amorphous InGaZnO4 of low density (5.53 g/cm³), Ga atom (neighbours O at 1.83, 1.84, 1.86 and 1.91 Å; nearest metal In at 3.02 Å; 5.27 Å from the defect) at an O vacancy holding one H (charge 0; as H on metal; the missing O was bonded to 1 In and 2 Zn; nearest metals Zn at 1.5 Å, Zn at 2.2 Å, In at 2.3 Å, Ga at 3.0 Å and Zn at 3.4 Å) by HSE06 on r²SCAN geometries (remark: a learned potential made the glass; it may ionize in a larger cell; this form is never the stable one in HSE06) → net s spin on the atom (in its PAW sphere) 0.002 electrons, net p spin on the atom (in its PAW sphere) 0.003 electrons, net d spin on the atom (in its PAW sphere) 0.001 electrons
amorphous In-Ga-Zn oxide (In:Ga:Zn = 3:2:1), O atom (neighbours Zn at 1.96 Å (which has 3 O), In at 2.12 Å (5 O), In at 2.25 Å (5 O), In at 2.26 Å (6 O); 2.36 Å from the defect) at an O vacancy holding one H (charge 0; as H on metal; the missing O was bonded to 1 In, 1 Ga and 2 Zn; nearest metals Zn at 1.9 Å, Ga at 1.9 Å, Zn at 2.4 Å, In at 2.4 Å and Ga at 2.6 Å) by LAK on r²SCAN geometries (remark: a learned potential made the glass; this form is never the stable one in HSE06) → net s spin on the atom (in its PAW sphere) 0.004 electrons, net p spin on the atom (in its PAW sphere) 0.053 electrons
amorphous GaZnO_x (Ga/Zn = 1/1), H atom (neighbours Ga at 1.67 Å (which has 3 O), Ga at 1.79 Å (3 O); nearest O at 2.68 and 2.70 Å) at an O vacancy holding one H (charge 0; as H on metal; the missing O was bonded to 2 Ga and 1 Zn; nearest metals Ga at 1.9 Å, Ga at 2.0 Å, Zn at 3.4 Å, Ga at 3.7 Å and Ga at 3.7 Å) by HSE06 on r²SCAN geometries (remark: a learned potential made the glass; this form is never the stable one in HSE06) → net s spin on the atom (in its PAW sphere) 0.001 electrons
amorphous InGaO_x (In/Ga = 1/5), H atom (neighbours Ga at 1.58 Å (which has 4 O); nearest O at 2.46 and 2.54 Å) at an O vacancy holding one H (charge 0; as H on metal; the missing O was bonded to 3 Ga; nearest metals Ga at 1.8 Å, Ga at 2.1 Å, Ga at 2.1 Å, In at 3.2 Å and Ga at 3.4 Å) by HSE06 on r²SCAN geometries (remark: a learned potential made the glass; it may ionize in a larger cell; this form is never the stable one in HSE06) → net s spin on the atom (in its PAW sphere) 0.016 electrons
amorphous InGaO_x (In/Ga = 1/2), Ga atom (neighbours O at 1.85, 1.86, 1.89 and 1.91 Å; nearest metal Ga at 3.07 Å; 6.69 Å from the defect) at an O vacancy holding one H (charge 0; as H on metal; the missing O was bonded to 1 In and 2 Ga; nearest metals Ga at 1.7 Å, Ga at 1.9 Å, Ga at 3.0 Å, Ga at 3.2 Å and In at 3.3 Å) by HSE06 on r²SCAN geometries (remark: a learned potential made the glass; it may ionize in a larger cell; this form is never the stable one in HSE06) → net s spin on the atom (in its PAW sphere) 0.007 electrons, net p spin on the atom (in its PAW sphere) 0.005 electrons, net d spin on the atom (in its PAW sphere) 0.001 electrons
amorphous Ga-Zn oxide (Ga:Zn = 5:1), O atom (neighbours Ga at 1.81 Å (which has 4 O), Zn at 1.90 Å (4 O), Zn at 1.97 Å (5 O); 2.46 Å from the defect) at an O vacancy with two H 3.8 and 4.0 Å away (charge +1; as unbonded H and H on metal; the missing O was bonded to 3 Ga; the metals nearest to the vacant site are Ga at 1.7 Å, Ga at 2.1 Å, Ga at 2.5 Å, Ga at 3.0 Å and Ga at 3.4 Å) by LAK on r²SCAN geometries (remark: a learned potential made the glass; this form is never the stable one in HSE06) → net s spin on the atom (in its PAW sphere) 0.003 electrons, net p spin on the atom (in its PAW sphere) 0.057 electrons
amorphous Ga-Zn oxide (Ga:Zn = 1:5), O atom (neighbours Ga at 1.82 Å (which has 3 O), Ga at 1.86 Å (4 O), Zn at 1.96 Å (4 O); 3.21 Å from the defect) at an O vacancy holding one H (charge 0; as H on metal; the missing O was bonded to 1 Ga and 2 Zn; nearest metals Zn at 1.8 Å, Zn at 2.1 Å, Zn at 2.7 Å, Ga at 2.7 Å and Zn at 2.8 Å) by r²SCAN (remark: a learned potential made the glass; this form is never the stable one in HSE06) → net s spin on the atom (in its PAW sphere) 0.006 electrons, net p spin on the atom (in its PAW sphere) 0.074 electrons
amorphous indium gallium zinc oxide with an atomic ratio of In:Ga:Zn = 1:3:6, H atom (neighbours Ga at 1.56 Å (which has 3 O), Zn at 1.98 Å (4 O); nearest O at 2.17 and 2.59 Å) at an O vacancy holding one H (charge 0; as H on metal; the missing O was bonded to 1 In, 2 Ga and 1 Zn; nearest metals Zn at 1.7 Å, Ga at 1.9 Å, Ga at 2.3 Å, In at 2.7 Å and Ga at 3.2 Å) by HSE06 on r²SCAN geometries (remark: a learned potential made the glass; it may ionize in a larger cell; this form is never the stable one in HSE06) → net s spin on the atom (in its PAW sphere) 0.002 electrons